HSE06 with spin–orbit coupling gives the ZnSTe (50% Te)–InAlP (62.5% In) heterointerface grown on In0.95Ga0.05P(110) a hole barrier from the first layer into the second of 0.161 eV, a calculated first layer's gap of 1.83 eV and a calculated second layer's gap of 1.85 eV.
r2SCAN+rVV10 gives trigonal HfS2(0001) covered by tetragonal ZnF2(110), coincidence cell 2 a work of separation of 0.255 J/m², a shortest distance across of 2.94 Å and an interface dipole of 0.219 eV.